{"compound": "HfZnBi", "space_group": "I4/mmm, No. 139", "method": "HSE06", "ΔH_f [eV/atom]": -0.21}
{"compound": "LiFeF6", "space_group": "P312, No. 149", "method": "PBEsol", "ΔH_f [eV/atom]": -2.11}
{"compound": "Ca2SnF8", "space_group": "C2/m", "method": "HSE06", "ΔH_f [eV/atom]": -3.41}
{"compound": "Ba4Ag3AuSb4", "space_group": "C2, No. 5", "method": "r2SCAN", "ΔH_f [eV/atom]": -0.92}
{"compound": "In2Al2AsBi3", "space_group": "R3m, No. 160", "method": "PBEsol", "ΔH_f [eV/atom]": 0.02}
{"compound": "MnNi3S4", "space_group": "P-43m", "method": "MACE-MPA-0 (machine-learned potential)", "ΔH_f [eV/atom]": -0.49}
{"compound": "In4AlAs2Sb3", "space_group": "Imm2, No. 44", "method": "AM05", "remark": "doubtful: it includes the strain energy of another functional's geometry", "ΔH_f [eV/atom]": -0.13}
{"compound": "ZrTi3Se8", "space_group": "R-3m", "method": "OFR2", "remark": "doubtful: it includes the strain energy of another functional's geometry", "ΔH_f [eV/atom]": -1.27}